As4CaRh6 (P-6m2), Si_As center (9-fold site), 1 in 12
functional: r2SCAN
lattice constant a: 7.213 Å
lattice constant c: 3.760 Å
mean distance from the doped site to its 9 nearest neighbours: 2.478 Å
change in volume per atom: -0.745 %

Al2HfZn (P4/mmm), Cu_Zn center, 1 in 8
functional: r2SCAN
lattice constant a: 4.043 Å
lattice constant c: 3.983 Å
mean distance from the doped site to its 12 nearest neighbours: 2.818 Å
change in volume per atom: -0.420 %

Hf2Pt2S3Se5, As_S center (site 1 of 3) in a sheet, 1 in 9
functional: r2SCAN
lattice constant a: 7.378 Å
lattice constant b: 12.28 Å
height between the outermost atoms: 3.202 Å
mean distance from the doped site to its 3 nearest neighbours: 2.626 Å
change in area per atom: 0.621 %

HfMn8Ti2Zn (P3m1), W_Mn center (next to 3 Hf, 6 Mn and 3 Ti), 12.5% W
functional: r2SCAN
lattice constant a: 4.814 Å
lattice constant c: 7.848 Å
mean distance from the doped site to its 12 nearest neighbours: 2.680 Å
change in volume per atom: 4.870 %

Hf2S7Se3Zr3, vanadium substituting for Hf (next to 2 S and 4 Se) in a sheet, 1 in 4
functional: HSE06
lattice constant a: 3.670 Å
lattice constant b: 31.85 Å
height between the outermost atoms: 3.241 Å
mean distance from the doped site to its 6 nearest neighbours: 2.515 Å
change in area per atom: -1.462 %

PbSe2Sr (P4/mmm), Sb_Pb center, 1 in 8
functional: r2SCAN
lattice constant a: 4.407 Å
lattice constant c: 6.239 Å
mean distance from the doped site to its 6 nearest neighbours: 3.053 Å
change in volume per atom: 0.146 %

KMgCuS2 (P2/c)
functional: r2SCAN
lattice constant a: 7.116 Å
lattice constant b: 5.381 Å
lattice constant c: 6.440 Å

Bi2Cu2LaO4S2 (C2/m), Cl_S center, 1 in 8
functional: r2SCAN+D3(BJ)
lattice constant a: 5.558 Å
lattice constant b: 5.558 Å
lattice constant c: 12.17 Å
mean distance from the doped site to its 4 nearest neighbours: 2.835 Å
change in volume per atom: 0.891 %

As5Ga3In4P2 (R3m)
functional: r2SCAN
lattice constant a: 4.141 Å
lattice constant c: 71.44 Å

GeRu2Si (Fm-3m)
functional: r2SCAN
lattice constant a: 5.923 Å

F6NiPd (R-3), Co_Ni center, 1 in 4
functional: r2SCAN
lattice constant a: 4.904 Å
lattice constant c: 13.51 Å
mean distance from the doped site to its 6 nearest neighbours: 1.948 Å
change in volume per atom: 0.776 %

N3Sc2Ti2 (P-1)
functional: r2SCAN
lattice constant a: 3.127 Å
lattice constant b: 5.281 Å
lattice constant c: 5.493 Å

Ge2Sn (I41/amd), Al_Sn center, 1 in 10
functional: r2SCAN
lattice constant a: 4.199 Å
lattice constant c: 17.99 Å
mean distance from the doped site to its 4 nearest neighbours: 2.490 Å
change in volume per atom: -1.408 %

Bi3Pd2Sr2 (C2/m)
functional: r2SCAN
lattice constant a: 11.45 Å
lattice constant b: 4.569 Å
lattice constant c: 7.941 Å
density: 8.675 g/cm³
mean distance to the nearest neighbour: 2.993 Å
β of the conventional cell: 110.8 °

AgCaF3 (R3c)
functional: HSE06
lattice constant a: 6.004 Å
lattice constant c: 15.36 Å
density: 4.258 g/cm³
mean distance to the nearest neighbour: 2.276 Å
shortest distance between two atoms: 2.253 Å

AgAu6Sn8 (R-3), As_Sn center (6-fold site), 1 in 16
functional: r2SCAN
lattice constant a: 8.084 Å
lattice constant c: 18.96 Å
mean distance from the doped site to its 6 nearest neighbours: 2.925 Å
change in volume per atom: -0.777 %

Co2Si2Y (I4/mmm), Fe_Co center, 10% Fe
functional: r2SCAN
lattice constant a: 3.861 Å
lattice constant c: 9.698 Å
mean distance from the doped site to its 4 nearest neighbours: 2.241 Å
change in volume per atom: 0.177 %

C3N4Zr7 (Cm), P_N center (site 2 of 4), 1 in 12
functional: r2SCAN
lattice constant a: 5.730 Å
lattice constant b: 3.309 Å
lattice constant c: 19.02 Å
mean distance from the doped site to its 6 nearest neighbours: 2.487 Å
change in volume per atom: 2.449 %

Ga8Se5Te3, As_Se center (site 1 of 5) in a sheet, 20% As
functional: r2SCAN
lattice constant a: 3.937 Å
lattice constant b: 13.53 Å
height between the outermost atoms: 4.925 Å
mean distance from the doped site to its 3 nearest neighbours: 2.421 Å
change in area per atom: 1.460 %

KTlSe2 (I4/mcm), In substituting for Tl, 1 in 8
functional: r2SCAN
lattice constant a: 8.142 Å
lattice constant c: 7.114 Å
mean distance from the doped site to its 4 nearest neighbours: 2.627 Å
change in volume per atom: -0.308 %

Cd2HgS3 (Cm)
functional: r2SCAN
lattice constant a: 15.38 Å
lattice constant b: 4.176 Å
lattice constant c: 9.919 Å

S4VZr (Pc)
functional: PBEsol
lattice constant a: 5.933 Å
lattice constant b: 6.019 Å
lattice constant c: 6.210 Å

cubic hafnium pyrovanadate (Pa-3), Re_V center, 1 in 8
functional: HSE06
lattice constant a: 8.907 Å
mean distance from the doped site to its 4 nearest neighbours: 1.797 Å
change in volume per atom: 1.421 %

elpasolite CrF6NaRb2, Sr_Rb center, 1 in 6
functional: r2SCAN
lattice constant a: 8.386 Å
mean distance from the doped site to its 12 nearest neighbours: 2.843 Å
change in volume per atom: -0.243 %

As2BaHf (R-3m)
functional: r2SCAN
lattice constant a: 4.082 Å
lattice constant c: 22.14 Å

Al8CuRu3 (C2/m)
functional: r2SCAN
lattice constant a: 9.962 Å
lattice constant b: 8.352 Å
lattice constant c: 4.443 Å
density: 5.845 g/cm³
mean distance to the nearest neighbour: 2.573 Å
mean distance from Cu to its 14 nearest neighbours: 2.803 Å

Cr2GaC MAX phase (P63/mmc), Ni substituting for Ga, 1 in 8
functional: PBEsol
lattice constant a: 2.812 Å
lattice constant c: 12.45 Å
mean distance from the doped site to its 12 nearest neighbours: 2.711 Å
change in volume per atom: -0.829 %

MAX-phase CGaV2, Mg_V center, 1 in 16
functional: r2SCAN
lattice constant a: 2.923 Å
lattice constant c: 12.89 Å
mean distance from the doped site to its 3 nearest neighbours: 2.161 Å
change in volume per atom: 1.327 %

C2OTi3 (C2/m), vanadium substituting for Ti (site 1 of 2), 1 in 18
functional: r2SCAN
lattice constant a: 5.261 Å
lattice constant b: 9.117 Å
lattice constant c: 5.283 Å
mean distance from the doped site to its 6 nearest neighbours: 2.150 Å
change in volume per atom: -0.535 %

AgAlSiO4 (I-4), Ga substituting for Si, 1 in 5
functional: r2SCAN
lattice constant a: 4.984 Å
lattice constant c: 7.653 Å
mean distance from the doped site to its 4 nearest neighbours: 1.831 Å
change in volume per atom: 0.147 %

boron disulfide (BS2) (P21/c), Al_B center (site 1 of 2), 1 in 16
functional: r2SCAN+D3(BJ)
lattice constant a: 6.853 Å
lattice constant b: 10.61 Å
lattice constant c: 7.592 Å
mean distance from the doped site to its 3 nearest neighbours: 2.195 Å
change in volume per atom: 1.063 %

LaNiP2Rh (Cmme), Al_Ni center, 1 in 6
functional: r2SCAN
lattice constant a: 5.871 Å
lattice constant b: 5.891 Å
lattice constant c: 9.451 Å
mean distance from the doped site to its 5 nearest neighbours: 2.442 Å
change in volume per atom: 1.893 %